According to DFT (PBEsol), a random distribution of interstitial carbon in CoSi₂ (space group Fm3̄m) (defect-to-lattice-site ratio 2.9:100, DFT site search used to set the initial position) (remark: the interstitials may not be on their most stable site) has a change in energy per interstitial (if begun instead on the site that a learned potential chose) of 0.07 eV and a change in energy per interstitial (if begun instead near sites of Co, with those atoms pushed between the sites) of -0.19 eV. According to r2SCAN on PBEsol geometries, randomly placed interstitial O atoms in TiSi2 (space group Cmcm) (3.0 per 100 lattice sites, begun on the site that a later DFT search found) has a change in energy per interstitial (if begun instead on the site that a learned potential chose) of 0.19 eV. At the DFT (PBEsol) level, a random distribution of interstitial oxygen in Al₃Ni₂ (space group P3̄m1) (6.0 per 100 lattice sites, begun near sites of Ni, with those atoms pushed between the sites instead) (remark: not fully relaxed) shows a change in energy per interstitial (if begun instead on the site that a learned potential chose) of 0.90 eV and a change in energy per interstitial (if begun instead on the site that a DFT search chose) of 0.68 eV. According to DFT (PBEsol), a random distribution of interstitial carbon in AlNi (space group Pm3̄m) (6.1 per 100 host lattice sites, initially placed at the site picked by a machine-learned interatomic potential) (remark: the interstitials may not be on their most stable site; many interstitials left their starting site) has a change in energy per interstitial (if begun instead on the site that a DFT search chose) of -0.02 eV.